Computed values

Crystal & Case & Method & Result \\
\hline
Fe-doped polar orthorhombic Hf$_{0.5}$Zr$_{0.5}$O$_2$ (Pca2₁) with Fe on 6.25% of cation sites and charge-compensating vacancies on 1.56% of O sites & stress-free, one quasi-random Hf15Zr15Fe2O63 cell & r2SCAN+rVV10 & effective coordination number of iron 5.3; mean bond distance of Fe to its bonded neighbours 2.038 Å; effective coordination number of hafnium 6.7; mean bond distance of Hf to its bonded neighbours 2.127 Å; effective coordination number of zirconium 6.7; mean bond distance of Zr to its bonded neighbours 2.141 Å \\
Fe:HfO$_2$ in the non-polar Pbcn phase, with Fe on 18.8% of cation sites and compensating V_O on 4.69% of O sites & stress-free, one quasi-random Hf26Fe6O61 cell & r2SCAN+rVV10 & effective coordination number of iron 4.8; mean bond distance of Fe to its bonded neighbours 1.958 Å; effective coordination number of hafnium 5.7; mean bond distance of Hf to its bonded neighbours 2.073 Å; effective coordination number of oxygen 2.9; mean bond distance of O to its bonded neighbours 2.051 Å \\
Fe:HfO$_2$ in the non-polar Pbcn phase, with Fe on 6.25% of cation sites and compensating V_O on 1.56% of O sites & stress-free, one quasi-random Hf30Fe2O63 cell & r2SCAN+rVV10 & effective coordination number of iron 5.3; mean bond distance of Fe to its bonded neighbours 1.997 Å; effective coordination number of hafnium 5.8; mean bond distance of Hf to its bonded neighbours 2.077 Å; effective coordination number of oxygen 2.9; mean bond distance of O to its bonded neighbours 2.072 Å \\